Simulation summary

At the MS0 level, an atomically thin sheet of GaCl [C2/m, No. 12] (2 layers) shows an E_vac − E_VBM of 4.9 eV. According to hybrid DFT (HSE06), an atomically thin sheet of VSnPt2Se8 [C2/m, No. 12] (1 layer) has an E_vac − E_VBM of 6.0 eV.